DFT results

vdW-DF2 gives Cl substituting for Se (site 2 of 3) in V2Sn2S5Se3 in Pm, #6 (substitution level 1/6) (remark: doubtful: the cells may differ in a second way, such as a distortion that only some of them made, so their differences needn't come from the stated change) a D(E) averaged from about 0.4 eV below to about 0.4 eV above E_F of 0.484 states/eV per atom and a near-E_F spin polarization of 63.98 %.
r2SCAN+SOC predicts that the (0001) surface plane of Pd3Cu in P6_3/mmc, #194 (6.7 Å thick) (remark: doubtful) has a D(E) averaged from about 0.2 eV below to about 0.2 eV above E_F of 1.352 states/eV per atom.